{"compound": "C3H8Cl5N2NaO2Os(001)", "space_group": "P-1", "system": "top layer H, then C, H, a half layer of C, a half layer of H, a half layer of C, N, N and H, from the bulk band edges", "method": "r2SCAN+rVV10", "valence band maximum below the vacuum level [eV]": 4.22}